First-principles data

When a Se vacancy near the interface of amorphous HfO2 on monolayer WSe2 (interface 1, 1.6 Å into the single-layer WSe2, bonded to 3 W) is calculated with HSE06+D3(BJ) (remark: one site in one model; this method missed its lab check), the effective correlation energy U_eff at charge state -1 is 0.53 eV.
When low-density amorphous InGaZnO4 (5.53 g/cm³) with one O atom replaced by N (at an O site originally bonded to Ga at 1.88 Å, Zn at 1.99 Å, Ga at 2.02 Å, In at 2.31 Å) is calculated with HSE06 (relaxed in HSE06) (remark: a learned potential made the glass; not checked against measurements, and a related check on crystals missed; one site in one model), the correlation energy U is -1.15 eV.
When N-doped amorphous In-Zn-O (one N_O, In:Zn = 1:5) (threefold O site in the pristine host, with Zn at 1.94 Å and In at 2.09 and 2.25 Å) is calculated with DD-PBE0 (remark: a learned potential made the glass; not checked against measurements, and a related check on crystals missed; a single hole may be bound too weakly; one site in one model; may include the glass's own relaxation), the correlation energy U is -0.86 eV.
We ran HISS on an N vacancy near the interface of Si3N4 on the polar faces of Al0.25Ga0.75N (5.3 Å into the amorphous Si3N4 from interface 2, the N face, (000-1), of Al0.25Ga0.75N against Si3N4, at a site bonded to 3 Si) (remark: one site in one model; includes a wider rearrangement of the stack; a lower state of another sort isn't counted; the same calculation in HSE06 missed its lab check) and found that its effective correlation energy U_eff at charge state +1 is 3.10 eV and its effective correlation energy U_eff at charge state 0 is -2.00 eV.
When a Si dangling bond (backed by two Si and one Ge, a model of the Pb1 centre) near the interface of SiO2 on Si0.75Ge0.25(001) coherently strained to Si (at a depth of 1.0 Å in the Si0.75Ge0.25 from interface 1) is calculated with HISS (remark: one site in one model; the same calculation in HSE06 failed its lab check on Si and SiC), the effective correlation energy U_eff at charge state 0 is 1.16 eV.
When an O vacancy near the interface of SiO2 on Si(001) (model 3) (2.7 Å into the amorphous SiO2 from interface 1, at a site bonded to 2 Si) is calculated with HISS (remark: one site in one model; not converged with the cell's size; the same calculation in HSE06 missed its lab check), the effective correlation energy U_eff at charge state +1 is -3.23 eV.
We ran r2SCAN on H_i near the SiO2/4H-SiC interface, polar (0001) and (000-1) faces (4.7 Å into the 4H-SiC from interface 2, the C face, (000-1), of 4H-SiC against SiO2, bonded to 1 C + 1 Si at charge +1, bonded to 3 Si at charge -1) (remark: one site in one model; the same calculation in HSE06 missed its lab check) and found that its effective correlation energy U_eff at charge state 0 is -0.92 eV.
We ran HSE06 (relaxed in HSE06) on self-trapped holes (peroxide, charge state +2) in amorphous In-Ga-O (In:Ga = 1:5) (on atoms within a few Å of an O site at the top of the valence band, originally bonded to Ga at 1.77 Å, Ga at 1.81 Å) (remark: a learned potential made the glass; not checked against measurements, and a related check on crystals missed; one site in one model) and found that its correlation energy U is -0.42 eV.